formula; space group; method; result
LaGeF; Cmcm; DFT (r2SCAN); "5d-projected local density of states at the Fermi level per eV per lanthanum atom 0.37; 4f-projected local density of states at the Fermi level per eV per lanthanum atom 0.072; 4s-projected local density of states at the Fermi level per eV per germanium atom 0.003; 4p-projected local density of states at the Fermi level per eV per germanium atom 0.097; 2p-projected local density of states at the Fermi level per eV per fluorine atom 0.014"
V2GaGe2; Cmce; DFT (r2SCAN); "3d-projected local density of states at the Fermi level per eV per vanadium atom 1.03; 4s-projected local density of states at the Fermi level per eV per gallium atom 0.031; 4p-projected local density of states at the Fermi level per eV per gallium atom 0.087; 4s-projected local density of states at the Fermi level per eV per germanium atom 0.024; 4p-projected local density of states at the Fermi level per eV per germanium atom 0.17"
YScPdAg; F-43m; DFT (r2SCAN); "4d-projected local density of states at the Fermi level per eV per yttrium atom 0.78; 3d-projected local density of states at the Fermi level per eV per scandium atom 0.93; 4d-projected local density of states at the Fermi level per eV per palladium atom 0.21; 4d-projected local density of states at the Fermi level per eV per silver atom 0.073"
ordered YIn2.5Ga0.5; Pbam; DFT (r2SCAN); "4d-projected local density of states at the Fermi level per eV per yttrium atom 0.57; 5s-projected local density of states at the Fermi level per eV per indium atom 0.12; 5p-projected local density of states at the Fermi level per eV per indium atom 0.27; 4s-projected local density of states at the Fermi level per eV per gallium atom 0.13; 4p-projected local density of states at the Fermi level per eV per gallium atom 0.29"
NbPd14Ag; P4/mmm; DFT (r2SCAN); "4d-projected local density of states at the Fermi level per eV per niobium atom 0.31; 4d-projected local density of states at the Fermi level per eV per palladium atom 0.83; 4d-projected local density of states at the Fermi level per eV per silver atom 0.061"
La2Pd6Si3; P-62m; DFT (r2SCAN); "5d-projected local density of states at the Fermi level per eV per lanthanum atom 0.62; 4f-projected local density of states at the Fermi level per eV per lanthanum atom 0.086; 4d-projected local density of states at the Fermi level per eV per palladium atom 0.34; 3p-projected local density of states at the Fermi level per eV per silicon atom 0.77"
Zr2Cu4Zn5; Fmmm; DFT (r2SCAN); "4d-projected local density of states at the Fermi level per eV per zirconium atom 0.72; 3d-projected local density of states at the Fermi level per eV per copper atom 0.062; 3d-projected local density of states at the Fermi level per eV per zinc atom 0.008"
Sr2Mg3Ir2; C2/m; DFT (r2SCAN); "4d-projected local density of states at the Fermi level per eV per strontium atom 0.40; 5d-projected local density of states at the Fermi level per eV per iridium atom 0.41"
Pd6ZnAs2; C2/m; DFT (r2SCAN); "4d-projected local density of states at the Fermi level per eV per palladium atom 0.31; 3d-projected local density of states at the Fermi level per eV per zinc atom 0.009; 4s-projected local density of states at the Fermi level per eV per arsenic atom 0.11; 4p-projected local density of states at the Fermi level per eV per arsenic atom 0.45"
Hf6Zr2Mn; P-62m; DFT (r2SCAN); "5d-projected local density of states at the Fermi level per eV per hafnium atom 0.73; 4d-projected local density of states at the Fermi level per eV per zirconium atom 0.63; 3d-projected local density of states at the Fermi level per eV per manganese atom 0.34"
Ti5NbAl2; I4/mmm; DFT (r2SCAN); "3d-projected local density of states at the Fermi level per eV per titanium atom 0.78; 4d-projected local density of states at the Fermi level per eV per niobium atom 0.61; 3p-projected local density of states at the Fermi level per eV per aluminum atom 0.26"
Ba3Mg8Zn3; Immm; DFT (r2SCAN); "5d-projected local density of states at the Fermi level per eV per barium atom 1.11; 3d-projected local density of states at the Fermi level per eV per zinc atom 0.003"
Mg5Ni6Ge; Immm; DFT (r2SCAN); "3d-projected local density of states at the Fermi level per eV per nickel atom 0.74; 4s-projected local density of states at the Fermi level per eV per germanium atom 0.059; 4p-projected local density of states at the Fermi level per eV per germanium atom 0.42"
SrPt2In2; C2/m; DFT (r2SCAN); "4d-projected local density of states at the Fermi level per eV per strontium atom 0.24; 5d-projected local density of states at the Fermi level per eV per platinum atom 0.25; 5s-projected local density of states at the Fermi level per eV per indium atom 0.077; 5p-projected local density of states at the Fermi level per eV per indium atom 0.36"
Pd5TlAs; P4/mmm; DFT (r2SCAN); "4d-projected local density of states at the Fermi level per eV per palladium atom 0.11; 6s-projected local density of states at the Fermi level per eV per thallium atom 0.041; 6p-projected local density of states at the Fermi level per eV per thallium atom 0.15; 4s-projected local density of states at the Fermi level per eV per arsenic atom 0.027; 4p-projected local density of states at the Fermi level per eV per arsenic atom 0.21"
La2Rh2Ag; P4/mbm; DFT (r2SCAN); "5d-projected local density of states at the Fermi level per eV per lanthanum atom 0.66; 4f-projected local density of states at the Fermi level per eV per lanthanum atom 0.066; 4d-projected local density of states at the Fermi level per eV per rhodium atom 0.38; 4d-projected local density of states at the Fermi level per eV per silver atom 0.067"